DFT results

When O interstitial near the amorphous La2O3/amorphous SiO2 interface (inside the amorphous La2O3 film, 3.2 Å off interface 1, +2 state bonded to 4 lanthanum and 1 oxygen, -2 state bonded to 4 lanthanum) is calculated with HSE (remark: one site in one model; its depth differs with its charge; this method missed its lab check), the isotropic O-17 hyperfine coupling of the atom with the most spin (charge state -1) is -51.6 MHz. We ran r2SCAN on HSE06 geometries on a copper–zirconium defect pair (Cu(i)–Zr(Si)) in alpha-quartz silicon dioxide (charge 0, spin 1/2, about C1 symmetry, nucleus: O with 1 Si at 1.59 Å and 1 Zr at 1.99 Å, 2.69 Å from the atom with the most spin) (remark: this charge is never the stable one) and found that its quadrupole coupling eQVzz/h of ¹⁷O is -2.57 MHz and its net spin on the atom (in its Voronoi cell) is 0.095 electrons.